DFT results

Formula  Space group  Case  Theory  Average volume per atom [Å³ per atom]
Pt7Al  Fm-3m  pressure: 2 GPa  MS0  14